DFT results

With PET-OMat-S (machine-learned potential), we obtain for MnNiP (manganese nickel phosphide) (space group P-62m) ((0001) plane strained biaxially by -0.8%) an E_strain of 0.758 meV atom⁻¹ and a direction-averaged in-plane stress σ_ip (positive for tension) of -0.964 GPa.

Calculations on Cd4O4PY (space group P4/mmm) ((001) plane strained biaxially by +2.4%) with CHGNet 0.3.0 (machine-learned potential) yield an E_strain of 10.53 meV atom⁻¹ and a direction-averaged in-plane stress σ_ip (positive for tension) of 4.071 GPa.

With PET-OMAD-S (machine-learned potential), we obtain for Re3N (rhenium nitride) (space group P-6m2) ((11-20) plane strained biaxially by +2%) an E_strain of 21.33 meV atom⁻¹ and a direction-averaged in-plane stress σ_ip (positive for tension) of 13.87 GPa.

Calculations on O8PbSiZr2 (space group I-4m2) (+2.4% strain along [001], no Poisson relaxation) with PET-MAD-S 1.6 (machine-learned potential) yield an E_strain of 8.871 meV atom⁻¹ and a uniaxial stress (+ tensile, − compressive) of 9.224 GPa.

With PET-OMat-S (machine-learned potential), we obtain for intermetallic Ti3Pt (space group Pm-3n) (+1.5% [111] uniaxial strain) an E_strain of 1.546 meV atom⁻¹ and a uniaxial stress (+ tensile, − compressive) of 2.152 GPa.

Calculations on ordered Sr0.5Ca0.5Al2Si2 (space group P2/m) ((001) plane strained biaxially by -2%) with PBE yield an E_strain of 8.666 meV atom⁻¹ and a direction-averaged in-plane stress σ_ip (positive for tension) of -3.293 GPa.

Calculations on GeN4Si2 (space group R3m) (+1.5% [0001] uniaxial strain) with PBE yield an E_strain of 3.875 meV atom⁻¹ and a uniaxial stress (+ tensile, − compressive) of 9.070 GPa.

With MACE-MPA-0 (machine-learned potential), we obtain for Bi4O4SeTe (space group C2/m) (+3% [001] uniaxial strain) an E_strain of 4.918 meV atom⁻¹ and a uniaxial stress (+ tensile, − compressive) of 2.626 GPa.

With r2SCAN+D3(BJ), we obtain for calomel (ClHg) ((100) plane strained biaxially by +1%) an E_strain of 0.571 meV atom⁻¹ and a direction-averaged in-plane stress σ_ip (positive for tension) of 0.355 GPa.

Calculations on intermetallic FePt2Ni9 (space group P4/mmm) (+3% biaxial strain in (110), no Poisson relaxation) with EAM (force field) yield an E_strain of 25.04 meV atom⁻¹ and a direction-averaged in-plane stress σ_ip (positive for tension) of 10.79 GPa.

Calculations on CuMnP (copper manganese phosphide) (space group P4/nmm) (-2.4% [100] uniaxial strain) with MACE-MPA-0 (machine-learned potential) yield an E_strain of 1.038 meV atom⁻¹ and a uniaxial stress (+ tensile, − compressive) of -1.147 GPa.

Calculations on beta-GaHO2 ((001) plane strained biaxially by +1%) with PET-OMat-S (machine-learned potential) yield an E_strain of 1.508 meV atom⁻¹ and a direction-averaged in-plane stress σ_ip (positive for tension) of 2.852 GPa.

Calculations on Ag5Ti2F13 (silver titanium fluoride) (space group C2/m) (+1.5% biaxial strain in (001), no Poisson relaxation) with PBEsol yield an E_strain of 2.602 meV atom⁻¹ and a direction-averaged in-plane stress σ_ip (positive for tension) of 2.062 GPa.

Calculations on intermetallic Ag8Cu7Al (space group P3m1) (-1.5% [11-20] uniaxial strain) with PBE yield an E_strain of 0.965 meV atom⁻¹ and a uniaxial stress (+ tensile, − compressive) of -1.381 GPa.

With LDA, we obtain for zircon-type O4PY (applied [100]–[001] shear of +6.75%) an E_strain of 13.03 meV atom⁻¹ and a tangential stress of 5.348 GPa.

Calculations on InAu7O4 (indium gold oxide) (space group C2/m) ((100) plane strained biaxially by +1%) with TPSS yield an E_strain of 0.186 meV atom⁻¹ and a direction-averaged in-plane stress σ_ip (positive for tension) of 0.172 GPa.

With PBE, we obtain for Ge3Si2Sn7 (space group P3m1) (-2.4% strain along [1-100], no Poisson relaxation) an E_strain of 3.815 meV atom⁻¹ and a uniaxial stress (+ tensile, − compressive) of -1.781 GPa.

With PBE, we obtain for HfZr2SnS8 (hafnium zirconium tin sulfide) (space group C2/m) (+3% biaxial strain in (001), no Poisson relaxation) an E_strain of 11.63 meV atom⁻¹ and a direction-averaged in-plane stress σ_ip (positive for tension) of 2.686 GPa.

With PET-OMAD-S+D3(BJ) (machine-learned potential), we obtain for ClCsO3 (space group Pmn2_1) ((100) plane strained biaxially by +3%) an E_strain of 2.893 meV atom⁻¹ and a direction-averaged in-plane stress σ_ip (positive for tension) of 0.801 GPa.

With PET-OMAD-S (machine-learned potential), we obtain for intermetallic Ca3Pb (space group Pm-3m) (-0.8% [001] uniaxial strain) an E_strain of 0.286 meV atom⁻¹ and a uniaxial stress (+ tensile, − compressive) of -0.366 GPa.

With EAM (force field), we obtain for intermetallic Ti3CuAl2 (space group P2/m) (applied [001]–[010] shear of +4.5%) an E_strain of 2.876 meV atom⁻¹ and a tangential stress of 1.226 GPa.

Calculations on ZrTiSi2 (space group P21/m) (-0.5% biaxial strain in the (100) plane) with PET-OMat-S (machine-learned potential) yield an E_strain of 0.765 meV atom⁻¹ and a direction-averaged in-plane stress σ_ip (positive for tension) of -1.497 GPa.

Calculations on TlAlSb2 (thallium aluminum antimonide) (space group P-4m2) (applied [100]–[001] shear of +4.5%) with PBEsol yield an E_strain of 5.437 meV atom⁻¹ and a tangential stress of 1.188 GPa.

With Stillinger-Weber (force field), we obtain for ZnCdHg2S2Te2 (space group P3m1) (-2% biaxial strain in the (0001) plane) an E_strain of 6.682 meV atom⁻¹ and a direction-averaged in-plane stress σ_ip (positive for tension) of -2.015 GPa.